Ti2IrPtCu2Al2 in P-4m2
functional: r2SCAN
states at Fermi level with spin-orbit coupling: 0.65 per eV per atom
cohesive energy with spin-orbit coupling: 5.22 eV/atom

Sc2Sn in P6_3/mmc
functional: r2SCAN
states at Fermi level with spin-orbit coupling: 0.44 per eV per atom

Ti2MnIr2AuGa2 in Pmm2
functional: r2SCAN
states at Fermi level with spin-orbit coupling: 0.25 per eV per atom

Ni3Rh3Pt2 in Pmmm
functional: r2SCAN
states at Fermi level with spin-orbit coupling: 1.06 per eV per atom
cohesive energy with spin-orbit coupling: 5.01 eV/atom

ThTiSi3 in P6_3/mmc
functional: r2SCAN
states at Fermi level with spin-orbit coupling: 0.52 per eV per atom

LiSc3Pa3S8 in R-3m
functional: r2SCAN
states at Fermi level with spin-orbit coupling: 0.26 per eV per atom

AgAuSe in C2/m
functional: r2SCAN
states at Fermi level with spin-orbit coupling: 0.07 per eV per atom

Hf5MnCo6 in Immm
functional: r2SCAN
states at Fermi level with spin-orbit coupling: 0.35 per eV per atom
cohesive energy with spin-orbit coupling: 5.49 eV/atom

Ti2TaGe6 in C222
functional: r2SCAN
states at Fermi level with spin-orbit coupling: 0.31 per eV per atom

La2NiRh4Sb3 in P-4m2
functional: r2SCAN
states at Fermi level with spin-orbit coupling: 0.66 per eV per atom

Pd2AgSn8 in C2/m
functional: r2SCAN
states at Fermi level with spin-orbit coupling: 0.41 per eV per atom

Sr2Cu3AuGe4 in P-4m2
functional: r2SCAN
states at Fermi level with spin-orbit coupling: 0.38 per eV per atom

CuSbS in Pnma
functional: r2SCAN
states at Fermi level with spin-orbit coupling: 0.016 per eV per atom

NbAu4 in I4/mmm
functional: r2SCAN
states at Fermi level with spin-orbit coupling: 0.48 per eV per atom

BaPd5Bi2 in Immm
functional: r2SCAN
states at Fermi level with spin-orbit coupling: 0.53 per eV per atom

MgHfNb2N4 in P2/m
functional: r2SCAN
states at Fermi level with spin-orbit coupling: 0.34 per eV per atom
cohesive energy with spin-orbit coupling: 6.37 eV/atom